Simulation summary

Compound	Space group	Functional	Volume [Å³/atom]
NiAs-type magnesium polonide	-	r2SCAN	28.9
Pd12Te	R-3	PBEsol	14.9
As2S5	P21/c	r2SCAN	28.4
CuCd2GaTe4	I-42m, no. 121	r2SCAN	31.1